We ran MGGAC on PtNi5Al6 in Cmmm and found that its computed band-gap energy is 0.00 eV.
We ran vdW-DF3-opt2 on Mg7Pt2Au2 in Imm2 (remark: doubtful: it includes the strain energy of another functional's geometry) and found that its heat of formation is -0.62 eV atom⁻¹.
We ran r2SCAN+D3(BJ) on Hf2TiTe9 in P-1 and found that its mean density of states in a window of roughly ±0.4 eV centred on EF is 0.297 states/eV per atom and its E_mix (ref. HfTe3 and TiTe3, both P21/m) is 4.990 meV per atom.
We ran PBEsol on the (100) facet of Fe2Al in I4/mmm (thickness t = 4.3 Å) and found that its surface energy σ is 2.65 J m⁻².
We ran LAK on ZrCoNi5Si6 in Cmm2 (remark: doubtful: the average over energy may be far from the value at the Fermi level itself, and can even change the other way) and found that its mean density of states in a window of roughly ±0.4 eV centred on EF is 0.563 states/eV per atom.
We ran optPBE-vdW on La3Bi2Te in Immm (remark: doubtful: it includes the strain energy of another functional's geometry) and found that its heat of formation is -1.30 eV atom⁻¹.
We ran r2SCAN on the (010) facet of YPd6Zn5 in Cmmm (thickness t = 6.2 Å) and found that its computed band-gap energy is 0.00 eV.
When Cl substituting for C (next to 3 Al and 3 Zr) in Al4Zr2C5 in R-3m (1 in 20) is calculated with OFR2 (remark: doubtful: it includes the strain energy of another functional's geometry), the substitution energy E_sub is 0.05 eV.
We ran HSE06 on Nb substituting for Si in zinc-blende SiGe in F-43m (1 in 27) and found that its net spin magnetisation per cell is 1 μB and its maximum local spin moment is 0.651 μB.
When Pb substituting for Ag in Ag2CdSnS3Se in Cm (1 in 8) is calculated with r2SCAN, the lattice parameter along the a axis is 8.283 Å, the b is 8.163 Å, the c lattice constant is 7.324 Å, the avg. dopant–NN distance (4 neighbors) is 2.858 Å and the volume change per atom is 2.306 %.
When Sn substituting for In in Ni2Au2In in C2/c (1 in 6) is calculated with HSE06, the substitution energy E_sub is -0.05 eV.
When Si substituting for Ge (next to 3 Cu and 6 Sc) in ScCuGe in P31m (1/9 substitution) is calculated with PET-OMat-S (machine-learned potential), the substitution energy E_sub is 0.02 eV.
We ran vdW-DF-C09 on the (110) surface of Ru2RhNi2Al5 in P4mm (4.2 Å film) and found that its mean density of states in a window of roughly ±0.2 eV centred on EF is 0.827 states/eV per atom.
We ran PBEsol on Pt substituting for Fe (site 2 of 3) in Ti2Fe3Ge2 in R3m (1/12 substitution) and found that its mean density of states in a window of roughly ±0.4 eV centred on EF is 0.829 states/eV per atom, its spin polarization around the Fermi energy is -39.76 %, its net spin magnetisation per cell is 4.795 μB and its maximum local spin moment is 1.000 μB.
When Ru2NiCuAl4 in I4mm is calculated with r2SCAN, the heat of formation is -0.64 eV atom⁻¹.
When a neutral Cd antisite on the Mg site (site 2 of 2) in MgCdHgS3 in Cm (24-atom supercell) is calculated with HISS, the computed widest DOS gap near the Fermi level EF is 2.346 eV and the computed energy gap between occupied and unoccupied states is 2.346 eV.
When K3NbO2SeS in Cm is calculated with PBEsol, the total (electronic + ionic) dielectric constant is 6.5.
When Nb substituting for Ta (next to 6 Se) in Ta2W2Se7Te in Pm (doped with 25% niobium) is calculated with r2SCAN+D3(BJ), the mean density of states in a window of roughly ±0.4 eV centred on EF is 0.424 states/eV per atom.
When a neutral Ca antisite on the Ga site in CaV2Ga4 in I4/mmm (28-atom simulation cell, with respect to the elemental phases) is calculated with HSE06 (remark: doubtful: it includes the strain energy of another functional's geometry), the formation energy E_f is 3.65 eV.
When a neutral vacancy on the Ta sublattice (site 2 of 2) in Ta2NbWS8 in Pmm2 (24-atom supercell) is calculated with r2SCAN+D3(BJ), the average outward relaxation of the first-neighbor shell around the defect is 0.055 Å and the maximum atomic displacement in the host lattice is 0.096 Å.
We ran SOGGA on Ag7Cu3 in P4/mmm (remark: doubtful: it includes the strain energy of another functional's geometry) and found that its heat of formation is 0.04 eV atom⁻¹.
When Pt2Ge in P31m is calculated with optB88-vdW, the mean density of states in a window of roughly ±0.4 eV centred on EF is 0.247 states/eV per atom.
When 2H-NbS2 is calculated with TASK, the mean density of states in a window of roughly ±0.4 eV centred on EF is 0.685 states/eV per atom.
When LaMo11Ir4 in P1 (pair in the middle configuration) is calculated with MS1 (remark: doubtful: it includes the strain energy of another functional's geometry), the pair interaction energy (negative = attractive) is -1.378 eV.
When the (110) facet of YTi2Ru3 in P4/mmm (thickness t = 4.4 Å) is calculated with PBEsol, the vacuum work function is 4.06 eV.
When B2CV6 in R-3 is calculated with PBEsol, the mean density of states in a window of roughly ±0.4 eV centred on EF is 0.772 states/eV per atom.
We ran PET-OMat-S+D3(BJ) (machine-learned potential) on LiNaPb2Br5Cl in P1 and found that its bulk elastic modulus is 21 GPa.
When KLiCu2Cl4 in I222 is calculated with PBEsol, the heat of formation is -1.18 eV atom⁻¹.
When the (11-20) facet of YScPd2Ga2 in P-3m1 (thickness t = 8.8 Å) is calculated with LDA, the vacuum work function is 4.29 eV.
We ran PBEsol on Sn substituting for Zn (next to 8 Mg and 4 Zn) in Mg5Zn3 in C2/m (1 in 12) and found that its lattice parameter along the a axis is 6.198 Å, its b is 6.189 Å, its c lattice constant is 8.506 Å, its avg. dopant–NN distance (12 neighbors) is 3.008 Å and its volume change per atom is 2.357 %.
We ran BEEF-vdW on FeSi2 in P4/mmm and found that its mean density of states in a window of roughly ±0.4 eV centred on EF is 0.435 states/eV per atom.
When Cu3Ru3NbIr in P3m1 is calculated with PBEsol, the V/N is 13.3 Å^3/atom.